{"formula": "bare Cu(111)", "case": "reaction [C6H6N]* + SiH3(NSi2H6) → NSi2H6* + [C6H6N]SiH3 at a full inhibitor layer of aniline (bound by aniline → C6H6N* + ½ H2; 5.4 per nm²), less one molecule per cell,, 1.48 nm² cell", "xc": "rev-vdW-DF2//r²SCAN+rVV10", "remark": "not checked against measurements; other bonds change too; the by-product is still bonded", "reaction energy ΔEr from isolated reactants to the intermediate before by-product release [eV]": -0.07}
{"formula": "amorphous HfO2 with 6.7 OH per nm²", "case": "reaction C4H11O3Si* + H* → Si(nBu)(OH)3 at a full inhibitor layer of butyltrihydroxysilane (bound by Si(nBu)(OH)3 + OH* → SiC4H11O3* + H2O; 4.2 per nm²), 1.19 nm² cell", "xc": "r²SCAN+rVV10", "remark": "one patch of a glass that a learned potential made; the reference surface relaxed to a lower form", "Bader partial charge on the reacting Hf atom in the transition-state structure [e]": 2.71, "Bader partial charge on the reacting H atom in the transition-state structure [e]": 0.67}
{"formula": "W(110) + (2×1)-O(3-fold hollow) at θ = 1/2", "case": "reaction Ru(EtCp)2 → C14H17Ru* + H* (by C-H scission, on the surface's metal atoms; Ru(EtCp)2 = bis(ethylcyclopentadienyl)ruthenium) at a full inhibitor layer of (dimethylamino)trimethylsilane (bound by SiMe3(NMe2) → SiC3H9* + C2H6N*; 1.2 per nm²), less one molecule per cell,, 1.70 nm² supercell, gas pressure 10 Pa", "xc": "transition-state theory on optB88-vdW//r²SCAN+rVV10", "remark": "not checked against measurements; assumes that the H is carried off; with estimated vibrations", "log10 of the net rate per site in s⁻¹ at 150 °C, ignoring competing reactions": 3.9, "log10 of the net rate per site in s⁻¹ at 250 °C, ignoring competing reactions": 3.5, "log10 of the net rate per site in s⁻¹ at 350 °C, ignoring competing reactions": 2.9}
{"formula": "bare TiN(100)", "case": "reaction RuO4 → RuO4* (between the inhibitors) at a full inhibitor layer of 1-hexyne (bound by BuCCH → C6H9* + ½ H2; 5.6 per nm²), 1.78 nm² cell", "xc": "r²SCAN+rVV10", "remark": "not checked against measurements; other bonds change too; the inhibitors move aside, over an unknown barrier", "ΔE_rxn (separated reactants → adsorbed products) [eV]": -6.01}